Ra2AmTaO6 [I4/m] by r2SCAN shifted to the HSE06 gap → lowest photon energy with direct absorption coefficient α_dir ≥ 1 μm⁻¹ 3.20 eV, computed absorption onset relative to the band gap 0.27 eV, lowest photon energy with direct absorption coefficient α_dir ≥ 10 μm⁻¹ 3.24 eV, coefficient of direct absorption for 589 nm light 0.00 per μm, photovoltaic efficiency limit of a 0.5 μm film from direct optical transitions 1.5 %
K2LiMnO4 [C2/m] by r2SCAN+U shifted to the HSE06 gap → lowest photon energy with direct absorption coefficient α_dir ≥ 1 μm⁻¹ 3.66 eV, computed absorption onset relative to the band gap 0.09 eV, lowest photon energy with direct absorption coefficient α_dir ≥ 10 μm⁻¹ 3.75 eV, coefficient of direct absorption for 589 nm light 0.00 per μm, photovoltaic efficiency limit of a 0.5 μm film from direct optical transitions 0.6 %
K5H3F2 [C2/m] by r2SCAN shifted to the HSE06 gap → lowest photon energy with direct absorption coefficient α_dir ≥ 1 μm⁻¹ 5.22 eV, computed absorption onset relative to the band gap 0.20 eV, lowest photon energy with direct absorption coefficient α_dir ≥ 10 μm⁻¹ 5.37 eV, coefficient of direct absorption for 589 nm light 0.00 per μm, photovoltaic efficiency limit of a 0.5 μm film from direct optical transitions 0.0 %
Mn4SnO8 [C2/m] by r2SCAN+U shifted to the HSE06 gap → lowest photon energy with direct absorption coefficient α_dir ≥ 1 μm⁻¹ 3.05 eV, computed absorption onset relative to the band gap 0.01 eV, lowest photon energy with direct absorption coefficient α_dir ≥ 10 μm⁻¹ 3.51 eV, coefficient of direct absorption for 589 nm light 0.00 per μm, photovoltaic efficiency limit of a 0.5 μm film from direct optical transitions 3.9 %
Ag2MnSnCl6 [R-3] by r2SCAN+U+rVV10 shifted to the HSE06 gap → lowest photon energy with direct absorption coefficient α_dir ≥ 1 μm⁻¹ 4.12 eV, computed absorption onset relative to the band gap 0.30 eV, lowest photon energy with direct absorption coefficient α_dir ≥ 10 μm⁻¹ 4.23 eV, coefficient of direct absorption for 589 nm light 0.00 per μm, photovoltaic efficiency limit of a 0.5 μm film from direct optical transitions 0.0 %
Li6Np2O7 [P-1] by r2SCAN shifted to the HSE06 gap → lowest photon energy with direct absorption coefficient α_dir ≥ 1 μm⁻¹ 3.49 eV, computed absorption onset relative to the band gap 0.07 eV, lowest photon energy with direct absorption coefficient α_dir ≥ 10 μm⁻¹ 3.51 eV, coefficient of direct absorption for 589 nm light 0.00 per μm, photovoltaic efficiency limit of a 0.5 μm film from direct optical transitions 1.3 %
K3PO3Se [P21/m] by r2SCAN shifted to the HSE06 gap → lowest photon energy with direct absorption coefficient α_dir ≥ 1 μm⁻¹ 4.70 eV, computed absorption onset relative to the band gap 0.21 eV, lowest photon energy with direct absorption coefficient α_dir ≥ 10 μm⁻¹ 5.75 eV, coefficient of direct absorption for 589 nm light 0.00 per μm, photovoltaic efficiency limit of a 0.5 μm film from direct optical transitions 0.0 %
Sc3Np(BO3)4 [C2] by r2SCAN shifted to the HSE06 gap → lowest photon energy with direct absorption coefficient α_dir ≥ 1 μm⁻¹ 4.02 eV, computed absorption onset relative to the band gap 0.08 eV, lowest photon energy with direct absorption coefficient α_dir ≥ 10 μm⁻¹ 5.71 eV, coefficient of direct absorption for 589 nm light 0.00 per μm, photovoltaic efficiency limit of a 0.5 μm film from direct optical transitions 0.0 %
Ba3CaFe2O9 [P63/mmc] by r2SCAN+U shifted to the HSE06 gap → lowest photon energy with direct absorption coefficient α_dir ≥ 1 μm⁻¹ 2.96 eV, computed absorption onset relative to the band gap 0.23 eV, lowest photon energy with direct absorption coefficient α_dir ≥ 10 μm⁻¹ 3.16 eV, coefficient of direct absorption for 589 nm light 0.00 per μm, photovoltaic efficiency limit of a 0.5 μm film from direct optical transitions 4.8 %
Na2Ga2GeO6 [C2/m] by r2SCAN shifted to the HSE06 gap → lowest photon energy with direct absorption coefficient α_dir ≥ 1 μm⁻¹ 5.64 eV, computed absorption onset relative to the band gap 0.49 eV, lowest photon energy with direct absorption coefficient α_dir ≥ 10 μm⁻¹ 6.14 eV, coefficient of direct absorption for 589 nm light 0.00 per μm, photovoltaic efficiency limit of a 0.5 μm film from direct optical transitions 0.0 %
RbLaZnBr6 [P-31c] by r2SCAN+rVV10 shifted to the HSE06 gap → lowest photon energy with direct absorption coefficient α_dir ≥ 1 μm⁻¹ 4.80 eV, computed absorption onset relative to the band gap 0.05 eV, lowest photon energy with direct absorption coefficient α_dir ≥ 10 μm⁻¹ 5.02 eV, coefficient of direct absorption for 589 nm light 0.00 per μm, photovoltaic efficiency limit of a 0.5 μm film from direct optical transitions 0.0 %
C12H8Cl2MnN4 [P21/c] by r2SCAN+rVV10 shifted to the HSE06 gap → lowest photon energy with direct absorption coefficient α_dir ≥ 1 μm⁻¹ 3.21 eV, computed absorption onset relative to the band gap 0.00 eV, lowest photon energy with direct absorption coefficient α_dir ≥ 10 μm⁻¹ 5.64 eV, coefficient of direct absorption for 589 nm light 0.00 per μm, photovoltaic efficiency limit of a 0.5 μm film from direct optical transitions 2.2 %
MnN2Cl2 [C2/m] by r2SCAN+rVV10 shifted to the HSE06 gap → lowest photon energy with direct absorption coefficient α_dir ≥ 1 μm⁻¹ 5.26 eV, computed absorption onset relative to the band gap 0.04 eV, lowest photon energy with direct absorption coefficient α_dir ≥ 10 μm⁻¹ 6.81 eV, coefficient of direct absorption for 589 nm light 0.00 per μm, photovoltaic efficiency limit of a 0.5 μm film from direct optical transitions 0.0 %
MgHgNiF6 [P-31c] by r2SCAN+U shifted to the HSE06 gap → lowest photon energy with direct absorption coefficient α_dir ≥ 1 μm⁻¹ 4.71 eV, computed absorption onset relative to the band gap 0.74 eV, lowest photon energy with direct absorption coefficient α_dir ≥ 10 μm⁻¹ 5.30 eV, coefficient of direct absorption for 589 nm light 0.00 per μm, photovoltaic efficiency limit of a 0.5 μm film from direct optical transitions 0.0 %
LiC3O3N3H3Cl [R3m] by r2SCAN+rVV10 shifted to the HSE06 gap → lowest photon energy with direct absorption coefficient α_dir ≥ 1 μm⁻¹ 6.44 eV, computed absorption onset relative to the band gap 0.01 eV, lowest photon energy with direct absorption coefficient α_dir ≥ 10 μm⁻¹ 6.60 eV, coefficient of direct absorption for 589 nm light 0.00 per μm, photovoltaic efficiency limit of a 0.5 μm film from direct optical transitions 0.0 %
CsAg2VO4 [I-42m] by r2SCAN shifted to the HSE06 gap → lowest photon energy with direct absorption coefficient α_dir ≥ 1 μm⁻¹ 3.17 eV, computed absorption onset relative to the band gap 0.14 eV, lowest photon energy with direct absorption coefficient α_dir ≥ 10 μm⁻¹ 3.99 eV, coefficient of direct absorption for 589 nm light 0.00 per μm, photovoltaic efficiency limit of a 0.5 μm film from direct optical transitions 2.7 %